Calculated properties

r²SCAN gives the (001) facet of LaNiSnSi (Cmcm, orthorhombic) (4.3 Å thick) a mean distance to the nearest neighbour of 2.550 Å, a distance between the film's outermost nuclei of 2.560 Å and a shortest distance between two atoms of 2.259 Å.

r²SCAN+D3(BJ) predicts that a nanosheet of ordered SnS1.5Se0.5 (Cm, monoclinic) (2 ML) has a mean distance to the nearest neighbour of 2.592 Å, a height between the outermost atoms of 9.132 Å and a mean spacing of the layers of 6.055 Å.

HSE06+D3 predicts that a nanosheet of SiTe (Cmc21, orthorhombic) (2 ML) has a mean distance to the nearest neighbour of 2.445 Å, a height between the outermost atoms of 11.97 Å and a mean spacing of the layers of 7.533 Å.

r²SCAN predicts that the (110) facet of orthorhombic RuB2 (4.9 Å thick) has a mean distance to the nearest neighbour of 1.849 Å, a distance between the film's outermost nuclei of 3.057 Å and a shortest distance between two atoms of 1.718 Å.

r²SCAN gives the (101) facet of Sc3CuAl2 (P4/mmm, tetragonal) (15.3 Å thick) a mean distance to the nearest neighbour of 2.783 Å, a distance between the film's outermost nuclei of 14.25 Å and a shortest distance between two atoms of 2.600 Å.

r²SCAN gives the (100) surface of YNiP2 (I-4m2) (7.5 Å film) a mean distance to the nearest neighbour of 2.337 Å, a distance between the film's outermost nuclei of 5.886 Å and a shortest distance between two atoms of 2.164 Å.

r²SCAN predicts that the (001) surface of YNiIn2 (Cmcm) (10.9 Å film) has a mean distance to the nearest neighbour of 2.733 Å, a distance between the film's outermost nuclei of 10.17 Å and a shortest distance between two atoms of 2.623 Å.

r²SCAN gives the (100) facet of Pt2CuAl (I4/mmm, tetragonal) (6.0 Å thick) a mean distance to the nearest neighbour of 2.590 Å, a distance between the film's outermost nuclei of 4.200 Å and a shortest distance between two atoms of 2.557 Å.